{"formula": "Ca3Al", "sg": "P4/mmm", "case": "on the lattice of Ca3Mg", "xc": "HSE06", "remark": "doubtful", "density of states within about 0.2 eV of the Fermi energy [states/eV per atom]": 1.006}
{"formula": "tetragonal Sc₂AsSe", "sg": "P4/mmm", "xc": "WC", "density of states within about 0.2 eV of the Fermi energy [states/eV per atom]": 0.411, "mean Fermi velocity ⟨vF⟩ [10⁵ m/s]": 6.019}
{"formula": "rhombohedral titanium(I) fluoride", "sg": "R3̄m", "case": "under 6 GPa", "xc": "HISS", "density of states within about 0.2 eV of the Fermi energy [states/eV per atom]": 0.224, "mean Fermi velocity ⟨vF⟩ [10⁵ m/s]": 1.527}
{"formula": "rhombohedral IrCu", "sg": "R3̄m", "xc": "LDA", "density of states within about 0.2 eV of the Fermi energy [states/eV per atom]": 1.071, "mean Fermi velocity ⟨vF⟩ [10⁵ m/s]": 4.037}
{"formula": "tetragonal MoFe₃Si₂", "sg": "P4/mmm", "case": "under uniaxial strain of -0.8% in the [001] direction", "xc": "vdW-DF-C09", "density of states within about 0.2 eV of the Fermi energy [states/eV per atom]": 0.545, "strain energy Es [meV per atom]": 0.224, "uniaxial stress (+ tensile, − compressive) [GPa]": -1.372}
{"formula": "tetragonal YCuIn₅", "sg": "P4/mmm", "xc": "HSE06", "density of states within about 0.2 eV of the Fermi energy [states/eV per atom]": 0.329}
{"formula": "trigonal PbCr₂O₆", "sg": "P3̄1m", "xc": "LDA", "density of states within about 0.2 eV of the Fermi energy [states/eV per atom]": 0.489, "spin polarization near the Fermi level [%]": 93.10, "largest single-site spin moment (m_max) [Bohr magnetons]": 0.994}
{"formula": "tetragonal LaIrSi₃", "sg": "I4mm", "xc": "PBEsol", "density of states within about 0.2 eV of the Fermi energy [states/eV per atom]": 0.324}
{"formula": "tetragonal CaTiGa", "sg": "P4/nmm", "case": "with the lattice vectors of CaScGa", "xc": "PBEsol", "density of states within about 0.2 eV of the Fermi energy [states/eV per atom]": 0.677, "ħω_p (directional average) [eV]": 2.293, "ħω_p,ab [eV]": 2.570, "intraband plasma frequency ωp (E ∥ c) [eV]": 1.603, "ρ × λ (directional average) [10⁻¹⁶ Ω m²]": 27.47, "basal-plane resistivity scaling figure of merit (ρ0λ) [10⁻¹⁶ Ω m²]": 21.55}
{"formula": "tetragonal YPtAuAg", "sg": "I4̄m2", "case": "under uniaxial strain of -0.5% in the [001] direction", "xc": "r²SCAN", "density of states within about 0.2 eV of the Fermi energy [states/eV per atom]": 0.517, "mean Fermi velocity ⟨vF⟩ [10⁵ m/s]": 4.960, "strain energy Es [meV per atom]": 0.167, "uniaxial stress (+ tensile, − compressive) [GPa]": -0.198}
{"formula": "cubic Li₂AuGe", "sg": "F4̄3m", "xc": "LDA", "density of states within about 0.2 eV of the Fermi energy [states/eV per atom]": 0.261, "mean Fermi velocity ⟨vF⟩ [10⁵ m/s]": 9.602}
{"formula": "hexagonal ZrAuCd₄", "sg": "P6/mmm", "case": "with the lattice vectors of ZrAuZn₄", "xc": "r2SCAN+SOC", "density of states within about 0.2 eV of the Fermi energy [states/eV per atom]": 0.378}
{"formula": "LaFeGe3", "sg": "I4mm", "case": "-0.75% biaxial strain in the (001) plane", "xc": "r2SCAN+SOC", "density of states within about 0.2 eV of the Fermi energy [states/eV per atom]": 0.476, "strain energy Es [meV per atom]": 1.293, "average in-plane stress (σxx + σyy)/2 (tensile > 0) [GPa]": -1.538}
{"formula": "Ni2In3", "sg": "P-3m1", "case": "-0.8% uniaxial strain along [11-20]", "xc": "mBEEF", "density of states within about 0.2 eV of the Fermi energy [states/eV per atom]": 0.310}
{"formula": "rhombohedral SnZn₃Se₃Te", "sg": "R3m", "xc": "LDA", "density of states within about 0.2 eV of the Fermi energy [states/eV per atom]": 0.192}
{"formula": "trigonal TiMo₂Se₆", "sg": "P3m1", "case": "(0001)-plane biaxial strain: -1.5%", "xc": "r2SCAN+D3(BJ)", "density of states within about 0.2 eV of the Fermi energy [states/eV per atom]": 0.132, "strain energy Es [meV per atom]": 6.214, "average in-plane stress (σxx + σyy)/2 (tensile > 0) [GPa]": -3.282}
{"formula": "tetragonal BaIn₂O₂", "sg": "I4₁/amd", "xc": "r²SCAN", "density of states within about 0.2 eV of the Fermi energy [states/eV per atom]": 0.523}
{"formula": "CoAlGe", "sg": "P4/nmm", "case": "+2% biaxial strain in the (110) plane, other dimensions held", "xc": "PBEsol", "density of states within about 0.2 eV of the Fermi energy [states/eV per atom]": 0.449, "spin polarization near the Fermi level [%]": 29.59, "largest single-site spin moment (m_max) [Bohr magnetons]": 0.434, "strain energy Es [meV per atom]": 11.23, "average in-plane stress (σxx + σyy)/2 (tensile > 0) [GPa]": 6.207}
{"formula": "tetragonal MgNi₂Al", "sg": "P4/mmm", "xc": "PBEsol", "density of states within about 0.2 eV of the Fermi energy [states/eV per atom]": 0.541, "mean Fermi velocity ⟨vF⟩ [10⁵ m/s]": 5.204, "G_Hill [GPa]": 56.94, "isotropic Young's modulus in the Voigt–Reuss–Hill (VRH) scheme [GPa]": 149.6, "elastic stiffness constant C11 [GPa]": 252.4, "elastic stiffness constant C12 [GPa]": 33.85}
{"formula": "tetragonal InGeGaTe₃", "sg": "I4mm", "case": "(100)-plane biaxial strain: -1%", "xc": "HSE06", "remark": "doubtful: the average over energy may be far from the value at the Fermi level itself, and can even change the other way", "density of states within about 0.2 eV of the Fermi energy [states/eV per atom]": 0.324}
{"formula": "Pb2CuZnO4", "sg": "P4/mmm", "xc": "HSE06", "density of states within about 0.2 eV of the Fermi energy [states/eV per atom]": 0.079}
{"formula": "tetragonal LaTi₂PdAu", "sg": "I4mm", "xc": "vdW-DF-cx", "density of states within about 0.2 eV of the Fermi energy [states/eV per atom]": 1.345}
{"formula": "monoclinic NbW₄Mo", "sg": "C2/m", "case": "under 2 GPa", "xc": "optB88-vdW", "density of states within about 0.2 eV of the Fermi energy [states/eV per atom]": 0.415}
{"formula": "tetragonal ZrPtGa₅", "sg": "P4/mmm", "xc": "HSE03", "density of states within about 0.2 eV of the Fermi energy [states/eV per atom]": 0.278}
{"formula": "tetragonal Ba₂CuAgC", "sg": "P4/mmm", "xc": "HSE06", "density of states within about 0.2 eV of the Fermi energy [states/eV per atom]": 0.340}
{"formula": "hexagonal LaAg₂Al₃", "sg": "P6/mmm", "case": "with the lattice vectors of LaPd₂Al₃", "xc": "PBEsol", "density of states within about 0.2 eV of the Fermi energy [states/eV per atom]": 0.276}
{"formula": "orthorhombic RuRh", "sg": "Pmmn", "xc": "PBEsol", "density of states within about 0.2 eV of the Fermi energy [states/eV per atom]": 1.023, "mean Fermi velocity ⟨vF⟩ [10⁵ m/s]": 4.959, "ħω_p (directional average) [eV]": 8.548, "ρ × λ (directional average) [10⁻¹⁶ Ω m²]": 4.263}
{"formula": "tetragonal Hf₂NbSb", "sg": "P4/mmm", "xc": "AM05", "density of states within about 0.2 eV of the Fermi energy [states/eV per atom]": 0.618, "mean Fermi velocity ⟨vF⟩ [10⁵ m/s]": 4.369}
{"formula": "rhombohedral PdNiO₂", "sg": "R3̄m", "case": "+1% biaxial strain parallel to (0001), zero out-of-plane strain", "xc": "PBEsol", "density of states within about 0.2 eV of the Fermi energy [states/eV per atom]": 0.621, "mean Fermi velocity ⟨vF⟩ [10⁵ m/s]": 3.076, "strain energy Es [meV per atom]": 2.585, "average in-plane stress (σxx + σyy)/2 (tensile > 0) [GPa]": 3.846}
{"formula": "orthorhombic NiPdAg₄", "sg": "Pmmm", "xc": "PBEsol", "density of states within about 0.2 eV of the Fermi energy [states/eV per atom]": 0.488, "G_Hill [GPa]": 43.99, "isotropic Young's modulus in the Voigt–Reuss–Hill (VRH) scheme [GPa]": 119.9, "Poisson's ratio (Voigt–Reuss–Hill average)": 0.363, "longitudinal sound velocity vl (polycrystalline) [km s⁻¹]": 4.335, "polycrystalline transverse sound velocity [km s⁻¹]": 2.012}
{"formula": "tetragonal ScZrN₂", "sg": "P4/mmm", "case": "under uniaxial strain of -1.5% in the [110] direction", "xc": "AM05", "density of states within about 0.2 eV of the Fermi energy [states/eV per atom]": 0.220, "mean Fermi velocity ⟨vF⟩ [10⁵ m/s]": 8.791}
{"formula": "hexagonal BaCdCu", "sg": "P6̄m2", "xc": "r2SCAN+D3(BJ)-ATM", "density of states within about 0.2 eV of the Fermi energy [states/eV per atom]": 0.668, "mean Fermi velocity ⟨vF⟩ [10⁵ m/s]": 5.368, "ħω_p (directional average) [eV]": 4.740, "ħω_p,ab [eV]": 5.126, "intraband plasma frequency ωp (E ∥ c) [eV]": 3.854, "ρ × λ (directional average) [10⁻¹⁶ Ω m²]": 14.92}